Simulation summary

| formula | space group | system | functional | result |
|---|---|---|---|---|
| IrAl₅ | Pmmm | biaxial ε∥ = +2.4%, (010) plane | hybrid DFT (HSE06) | lowest optical phonon frequency at Γ (imaginary shown as negative) 105.3 cm^-1 |
| LaPdZnGe₂ | I4̄m2 | - | DFT (PBEsol) | lowest optical phonon frequency at Γ (imaginary shown as negative) 39.31 cm^-1; e-ph resistivity at 300 K (I ∥ ab) 22.53 uOhm cm; c-axis ρe-ph at 300 K 29.09 uOhm cm; λ 0.338; electron mean free path at 300 K 9.338 nm |
| ordered TiS₀.₅Se₀.₅Te | Pm | - | r²SCAN+rVV10 | lowest optical phonon frequency at Γ (imaginary shown as negative) 91.39 cm^-1 |
| InGaB₃Sb₅ | Cm | - | MACE-MPA-0 (machine-learned potential) | lowest optical phonon frequency at Γ (imaginary shown as negative) 46.79 cm^-1 |
| Y₂BiO₂ | I4/mmm | uniaxially strained by +3% along [100] | DFT (PBEsol) | lowest optical phonon frequency at Γ (imaginary shown as negative) 59.39 cm^-1 |
| ordered In₀.₇₅Al₀.₂₅Sb | Pmm2 | - | DFT (PBEsol) | lowest optical phonon frequency at Γ (imaginary shown as negative) 36.32 cm^-1; direction-averaged lattice contribution to the thermal conductivity at 300 K 9.298 W/m-K; mean phonon thermal conductivity κph at 300 K, excluding phonon-isotope scattering 9.343 W/m-K |
| YPd₂Al₃ | P6/mmm | - | hybrid DFT (HSE06) | lowest optical phonon frequency at Γ (imaginary shown as negative) 126.1 cm^-1 |
| Fe₂BiSbO₈ | Immm | - | DFT (r2SCAN) | lowest optical phonon frequency at Γ (imaginary shown as negative) 71.91 cm^-1 |
| NbZr2C | Cmcm | +2% biaxial strain in the (010) plane | PET-OMat-S (machine-learned potential) | lowest optical phonon frequency at Γ (imaginary shown as negative) -38.68 cm^-1 |
| CsAlSeS | Ama2 | [001] axis strained by +1%, remaining dimensions unchanged | DFT (r2SCAN) | lowest optical phonon frequency at Γ (imaginary shown as negative) 27.94 cm^-1; average ε∞ 3.152; orientationally averaged refractive index in the long-wavelength limit 1.776 |
| HfSnSe₂Te₂ | C2/m | biaxial ε∥ = +2%, (100) plane | r²SCAN+D3(BJ) | lowest optical phonon frequency at Γ (imaginary shown as negative) 29.80 cm^-1 |
| LaScCu₂O₂Te₂ | P4mm | - | DFT (PBEsol) | lowest optical phonon frequency at Γ (imaginary shown as negative) 42.61 cm^-1 |